First-principles data

Calculations on B substituting for S in Bi3Te2S [P-3m1] (25% B) with DFT (r2SCAN) (remark: doubtful) yield a net magnetic moment of the simulation cell (spin only) of 0.389 Bohr magnetons and a max. atomic spin moment m$_s$ of 0.062 Bohr magnetons.

With PBE+D3(BJ), we obtain for a Sn-for-Al substitution (site 1 of 3) in ordered Ga$_{0.5}$Al$_{1.5}$O$_3$ [R3] (1 in 12) a net magnetic moment of the simulation cell (spin only) of 0.926 Bohr magnetons and a max. atomic spin moment m$_s$ of 0.251 Bohr magnetons.

With HSEsol, we obtain for a neutral S vacancy in ordered W$_{0.5}$Mo$_{0.5}$S$_{0.5}$Te$_{1.5}$ [P3m1] (24-atom cell) (remark: doubtful) a net magnetic moment of the simulation cell (spin only) of 0.500 Bohr magnetons and a max. atomic spin moment m$_s$ of 0.233 Bohr magnetons.

Calculations on a neutral I vacancy (site 3 of 4) in ordered Mg$_{0.5}$Hg$_{0.5}$I$_2$ [P2$_1$/m] (24-atom cell) with PBE+D3(BJ) (remark: doubtful) yield a net magnetic moment of the simulation cell (spin only) of 0.119 Bohr magnetons and a max. atomic spin moment m$_s$ of 0.029 Bohr magnetons.

Calculations on an Al-for-Si substitution in TiSiO$_4$ (titanium orthosilicate) [P$\bar{6}$m2] (1 in 6) with PW91 (remark: doubtful: the moment doesn't fit the electron count, so bands are partly filled on this k-mesh) yield a net magnetic moment of the simulation cell (spin only) of 0.779 Bohr magnetons and a max. atomic spin moment m$_s$ of 0.153 Bohr magnetons.

With DFT (PBEsol), we obtain for a vanadium-for-Ge substitution in ZnGeN$_2$ (zinc germanium nitride) [R3m] (1 in 7) (remark: doubtful: the k-mesh, or the interpolation on it, may be too coarse) a net magnetic moment of the simulation cell (spin only) of 0.926 Bohr magnetons and a max. atomic spin moment m$_s$ of 0.805 Bohr magnetons.

With RPBE, we obtain for a Sn-for-As substitution in In$_4$AlGaP$_4$As$_2$ [P2] (1 in 4) (remark: doubtful) a net magnetic moment of the simulation cell (spin only) of 0.312 Bohr magnetons and a max. atomic spin moment m$_s$ of 0.050 Bohr magnetons.

With SCAN, we obtain for a neutral Mg vacancy in Mg$_4$AlNbO$_8$ [I$\bar{4}$] (28-atom cell) a net magnetic moment of the simulation cell (spin only) of 2 Bohr magnetons and a max. atomic spin moment m$_s$ of 0.678 Bohr magnetons.

With mBJ, we obtain for a Cd-for-Na substitution in NaScO$_2$ [R$\bar{3}$m] (under +4.5% of biaxial strain in the (0001) plane, 1 in 7) a net magnetic moment of the simulation cell (spin only) of 1 Bohr magnetons and a max. atomic spin moment m$_s$ of 0.351 Bohr magnetons.

Calculations on a neutral Al vacancy in Al3InN4 [P-43m] (32-atom cell) with DFT (PBEsol) yield a net magnetic moment of the simulation cell (spin only) of 3 Bohr magnetons and a max. atomic spin moment m$_s$ of 0.214 Bohr magnetons.

Calculations on a neutral P self-interstitial in In$_6$AlPAs$_6$ [P1] (28-atom cell) with DFT-LDA (remark: doubtful: the moment doesn't fit the electron count, so bands are partly filled on this k-mesh) yield a net magnetic moment of the simulation cell (spin only) of 0.878 Bohr magnetons and a max. atomic spin moment m$_s$ of 0.513 Bohr magnetons.

With DFT-LDA, we obtain for a Hf-for-Ta substitution in TaNbO$_5$ [Pmc2$_1$] (1 in 4) (remark: doubtful) a net magnetic moment of the simulation cell (spin only) of 0.341 Bohr magnetons and a max. atomic spin moment m$_s$ of 0.055 Bohr magnetons.

With DFT (r2SCAN), we obtain for a neutral H interstitial defect in Cs$_3$SbAsI$_9$ [P3m1] (28-atom cell) (remark: doubtful) a net magnetic moment of the simulation cell (spin only) of 0.333 Bohr magnetons and a max. atomic spin moment m$_s$ of 0.087 Bohr magnetons.

With PBE+D3(BJ), we obtain for a P-for-Te substitution in ordered In$_{0.25}$Ga$_{0.75}$Te$_{0.25}$Se$_{0.75}$ [P3m1] (under -0.75% of biaxial strain in the (0001) plane (on the ordered crystal's own axes), 1 in 4) (remark: doubtful: the moment doesn't fit the electron count, so bands are partly filled on this k-mesh) a net magnetic moment of the simulation cell (spin only) of 0.555 Bohr magnetons and a max. atomic spin moment m$_s$ of 0.048 Bohr magnetons.

Calculations on a Bi-for-Si substitution in nickel orthosilicate spinel (1 in 4) with MS2 yield a net magnetic moment of the simulation cell (spin only) of 15 Bohr magnetons and a max. atomic spin moment m$_s$ of 1.644 Bohr magnetons.

Calculations on Ni substituting for Zn in CdZnO2 [P3m1] (1 in 9) with AM05 yield a net magnetic moment of the simulation cell (spin only) of 2.08 Bohr magnetons and a max. atomic spin moment m$_s$ of 1.615 Bohr magnetons.